- one F atom on free-standing monolayer h-BN with a six-atom hole (one ring), where it lands: r²SCAN+rVV10 separation from the middle plane of the host sheet 0.12 angstrom, F Bader charge -0.82 e, F magnetic moment integrated in the PAW sphere 0.05 Bohr magnetons, distance d(F–B) from the guest F to the sheet's closest B 1.34 angstrom, maximum displacement of the membrane atoms 0.32 angstrom, total spin magnetic moment 1 Bohr magnetons
- single Ca atom on free-standing ML 1H-WSe2 with a pair of nearest-neighbour vacant Se columns, in its adsorbed configuration: r²SCAN+rVV10 (remark: this method missed its lab check) magnitude of z relative to the sheet midplane 2.52 angstrom
- one Ar atom on free-standing graphene with a divacancy whose 4 rim atoms each carry one H, at the transition state for passing through: r²SCAN+rVV10 separation from the middle plane of the host sheet 0.00 angstrom, lateral distance from the defect center 0.00 angstrom, Ar Bader charge 0.02 e, distance d(Ar–C) from the guest Ar to the sheet's closest C 2.40 angstrom, distance d(Ar–H) from the guest Ar to the sheet's closest H 2.23 angstrom, pore dilation, mean in-plane movement of the nearest C atoms away from the guest 0.15 angstrom
- single Re atom on free-standing ML 1H-MoSe2 with a pair of nearest-neighbour vacant Se columns, at the saddle point for penetration through the sheet: r²SCAN+rVV10 (remark: the saddle is unconfirmed) magnitude of z relative to the sheet midplane 0.32 angstrom, Bader charge on the Re atom 0.10 e, Hirshfeld atomic spin moment, Re 0.00 Bohr magnetons, total magnetic moment 1 Bohr magnetons, minimum Re–Mo distance 2.34 angstrom, minimum Re–Se distance 2.61 angstrom